{"compound": "Cu4As", "space_group": "I4/m", "system": "-1.2% uniaxial strain along [110]", "method": "HSE", "average volume per atom [Å^3/atom]": 12.9}
{"compound": "Au2 S4 Si1 Zn1", "space_group": "Pmn21, orthorhombic", "method": "GGA-PBEsol", "average volume per atom [Å^3/atom]": 20.1}